Simulation summary

According to DFT-r2SCAN, Ca7B2 (P-3m1) has a volumetric mass density of 1.85 g/cc, a decomposition energy ΔEd (compound minus competing phases) of 220 meV atom⁻¹, an E_coh of 2.91 eV atom⁻¹ and a N(EF) of 0.80 per eV per atom.

According to r²SCAN+rVV10, CoTiW₂S₆ (P6̄m2) has a volumetric mass density of 6.79 g/cc, a decomposition energy ΔEd (compound minus competing phases) of 53 meV atom⁻¹, an E_coh of 5.49 eV atom⁻¹ and a N(EF) of 0.23 per eV per atom.

At the DFT-r2SCAN level, ScHf₂N (P2/m) shows a volumetric mass density of 10.20 g/cc, a decomposition energy ΔEd (compound minus competing phases) of 17 meV atom⁻¹ and a N(EF) of 0.40 per eV per atom.

At the DFT-r2SCAN level, Al₄GeC₂ (Fd3̄m) shows a volumetric mass density of 3.47 g/cc, a decomposition energy ΔEd (compound minus competing phases) of 45 meV atom⁻¹ and an E_coh of 4.88 eV atom⁻¹.

According to DFT-r2SCAN, Ba3Cu2Ga (Cmcm) has a volumetric mass density of 5.13 g/cc, a decomposition energy ΔEd (compound minus competing phases) of 74 meV atom⁻¹, an E_coh of 2.91 eV atom⁻¹ and a N(EF) of 1.02 per eV per atom.

At the DFT-r2SCAN level, BaFeTe₃ (Cmce) shows a volumetric mass density of 5.35 g/cc, a decomposition energy ΔEd (compound minus competing phases) of 119 meV atom⁻¹, an E_coh of 3.50 eV atom⁻¹ and a N(EF) of 0.21 per eV per atom.

According to DFT-r2SCAN, Mn₂Co₄Ga (Immm) has a volumetric mass density of 8.56 g/cc, a decomposition energy ΔEd (compound minus competing phases) of 16 meV atom⁻¹ and a N(EF) of 0.65 per eV per atom.

At the r²SCAN+U level, Cu₂CoScO₅ (C2/c) shows a volumetric mass density of 5.31 g/cc and a decomposition energy ΔEd (compound minus competing phases) of 74 meV atom⁻¹.

At the DFT-PBEsol level, TiMoPt₂ (Cmcm) shows a volumetric mass density of 14.85 g/cc and a N(EF) of 0.52 per eV per atom.

At the r²SCAN+rVV10 level, Te₃S₅ (P1̄) shows a volumetric mass density of 3.76 g/cc and an E_coh of 2.79 eV atom⁻¹.

At the DFT-r2SCAN level, Nd₂Tb₄O₈(O₂) (C2/m) shows a volumetric mass density of 7.99 g/cc and a decomposition energy ΔEd (compound minus competing phases) of 41 meV atom⁻¹.

According to DFT-r2SCAN, SrMoSiO6 (P-1) has a volumetric mass density of 3.66 g/cc, a decomposition energy ΔEd (compound minus competing phases) of 72 meV atom⁻¹ and an E_coh of 6.02 eV atom⁻¹.

At the r²SCAN+rVV10 level, FeAlSb (Ima2) (spin-unpolarized) shows a volumetric mass density of 7.21 g/cc, an E_coh of 3.68 eV atom⁻¹ and a N(EF) of 1.191 per eV per atom.

According to r²SCAN+rVV10, ZrNbMoS₅ (Cmc2₁) has a volumetric mass density of 4.75 g/cc, a decomposition energy ΔEd (compound minus competing phases) of 57 meV atom⁻¹ and an E_coh of 5.60 eV atom⁻¹.

At the DFT-r2SCAN level, Ag₃B₂ (P1̄) shows a volumetric mass density of 8.60 g/cc, a decomposition energy ΔEd (compound minus competing phases) of 65 meV atom⁻¹, an E_coh of 4.13 eV atom⁻¹ and a N(EF) of 0.18 per eV per atom.

According to r²SCAN+U, Mg₆Mo₂O₉ (P3̄1m) has a volumetric mass density of 4.63 g/cc and a decomposition energy ΔEd (compound minus competing phases) of 27 meV atom⁻¹.